Crystal  Symmetry  Case  Method  Remark  Effective activation energy at 300 °C of diffusion by the Al interstitial, formation plus migration [eV]
RhAl  Pm-3m  0.2 at.% excess Rh  PBEsol + dilute-defect thermodynamics  the same calculation in r2SCAN missed its lab check on diffusion in compounds; a lower path may exist  9.03